Calculated properties

Within r2SCAN meta-GGA, the (0001) face of Ti₃N₂ [R3̄c, no. 167] (slab thickness = 4.8 Å) is found to have a surface formation energy of 3.0 J/m².
The (010) face of TiTaSi₄ [P2₁/m, no. 11] (slab thickness = 7.2 Å) was studied in PET-MAD-S 1.6 (machine-learned potential), where its surface formation energy equals 1.8 J/m².
The (112̄0) face of ordered Sc₀.₅Al₀.₅N [P3m1, no. 156] (slab thickness = 6.7 Å) was studied in revPBE (remark: doubtful: it includes the strain energy of another functional's geometry), where its surface formation energy equals 1.3 J/m².
The (001) face of Ru₂Rh [C2/m, no. 12] (slab thickness = 18.4 Å) was studied in BLYP (remark: doubtful: it includes the strain energy of another functional's geometry), where its surface formation energy equals 1.8 J/m².
Within r2SCAN meta-GGA, the (11-20) surface of MgZn4S5 [R3m] (3.9 Å film) is found to have a surface formation energy of 0.5 J/m².
The (111) face of AgCo₃ [Pm3̄m, no. 221] (slab thickness = 6.4 Å) was studied in PET-OMat-S (machine-learned potential), where its surface formation energy equals 1.5 J/m².
The (112̄0) face of magnesium germanium nitride (MgGeN₂) [R3m, no. 160] (slab thickness = 4.8 Å) was studied in GGA-PBEsol, where its surface formation energy equals 1.4 J/m².
In the lab, Ta (Im-3m) shows a mean surface energy of 2.5 J/m² (at the melting point). Within BLYP, the (110) face of bcc elemental tantalum (slab thickness = 7.0 Å) is found to have a surface formation energy of 1.8 J/m².
The (100) face of rutile iridium(IV) oxide (slab thickness = 11.2 Å) was studied in GGA-PBE (remark: doubtful: it includes the strain energy of another functional's geometry), where its surface formation energy equals 1.9 J/m².
The (001) face of cadmium monoantimonide (CdSb) [Pbca, no. 61] (slab thickness = 4.3 Å) was studied in MACE-MPA-0+D3(BJ) (machine-learned potential), where its surface formation energy equals 0.5 J/m².
The (001) face of marcasite iron ditelluride [Pnnm, no. 58] (slab thickness = 7.7 Å) was studied in GGA-PBEsol (remark: doubtful), where its surface formation energy equals 1.2 J/m².
The (100) face of ordered Zr₀.₅Hf₀.₅O₂ [I4̄m2, no. 119] (slab thickness = 6.0 Å) was studied in MACE-MPA-0 (machine-learned potential), where its surface formation energy equals 0.9 J/m².
Within MEAM (force field), the (001) surface of MoPt [Pmma] (4.9 Å film) is found to have a surface formation energy of 2.2 J/m².
The (112̄0) face of Ga₂AlAs₃ [P3m1, no. 156] (slab thickness = 8.1 Å) was studied in GGA-PBE, where its surface formation energy equals 0.6 J/m².
The (100) face of Na₃Ag₂Cl₅ [C2/m, no. 12] (slab thickness = 5.7 Å) was studied in GGA-PBE, where its surface formation energy equals 0.4 J/m².
Within GGA-PBEsol, the (100) face of ordered Ba₀.₈Sr₀.₂ [I4/m, no. 87] (slab thickness = 10.8 Å) is found to have a surface formation energy of 0.4 J/m².
Within PET-OMat-S (machine-learned potential), the (100) face of ordered NiGe₀.₅Si₀.₅ [Pmn2₁, no. 31] (slab thickness = 5.1 Å) is found to have a surface formation energy of 1.5 J/m².
Within GGA-PBE, the (010) face of TaNbO₅ [P2₁/m, no. 11] (slab thickness = 9.6 Å) (remark: doubtful: it includes the strain energy of another functional's geometry) is found to have a surface formation energy of 0.7 J/m².
In experiments on HfC (phase not stated), the mean surface energy is 2.13 J/m² (1723 K, multiphase equilibrium). The (001) face of rock salt hafnium(IV) carbide [Fm3̄m, no. 225] (slab thickness = 16.3 Å) was studied in GGA-PBE, where its surface formation energy equals 1.7 J/m².
The (112̄0) face of Al₂CTe [R3m, no. 160] (slab thickness = 7.3 Å) was studied in SevenNet-0 (machine-learned potential), where its surface formation energy equals 0.4 J/m².
The (010) face of FeTeS [Pmn2₁, no. 31] (slab thickness = 9.7 Å) was studied in GGA-PBEsol (remark: doubtful: it includes the strain energy of another functional's geometry), where its surface formation energy equals 1.6 J/m².
Within PET-OMat-S (machine-learned potential), the (010) surface of Ta3CN2 [Ama2] (13.5 Å film) is found to have a surface formation energy of 3.0 J/m².
Within r²SCAN+D3(BJ)-ATM, the (100) face of TiVO₄ [Cmmm, no. 65] (slab thickness = 12.8 Å) (remark: doubtful: it includes the strain energy of another functional's geometry) is found to have a surface formation energy of 0.4 J/m².
The (001) face of rock salt rubidium chloride [Fm3̄m, no. 225] (slab thickness = 13.4 Å) was studied in MACE-MPA-0 (machine-learned potential), where its surface formation energy equals 0.1 J/m².
Within AM05, the (112̄0) face of LiVO₂ [R3̄m, no. 166] (slab thickness = 4.1 Å) is found to have a surface formation energy of 1.5 J/m².
The (100) face of In₂AlAs₃ [I4̄m2, no. 119] (slab thickness = 8.4 Å) was studied in GGA-PBEsol, where its surface formation energy equals 0.6 J/m².
The (112̄0) face of Nb₂CN [R3̄m, no. 166] (slab thickness = 6.3 Å) was studied in GGA-PBE (remark: doubtful: it includes the strain energy of another functional's geometry), where its surface formation energy equals 2.6 J/m².
The (110) face of ordered WGe₀.₅Si₁.₅ [P4mm, no. 99] (slab thickness = 9.2 Å) was studied in r2SCAN meta-GGA (remark: doubtful: it includes the strain energy of another functional's geometry), where its surface formation energy equals 2.2 J/m².
The (100) face of rutile chromium(IV) oxide (slab thickness = 11.0 Å) was studied in MACE-MPA-0 (machine-learned potential), where its surface formation energy equals 0.9 J/m².
The (110) face of ordered Sc₀.₈Al₀.₂N [I4/mmm, no. 139] (slab thickness = 4.5 Å) was studied in PET-MAD-S 1.6 (machine-learned potential), where its surface formation energy equals 1.3 J/m².
The (100) surface of CoCu [C2/m] (16.2 Å film) was studied in PET-OMat-S (machine-learned potential), where its surface formation energy equals 1.7 J/m².
Within SevenNet-0 (machine-learned potential), the (001) face of tantalum disilicide (TaSi₂) [I4/mmm, no. 139] (slab thickness = 8.2 Å) is found to have a surface formation energy of 1.4 J/m².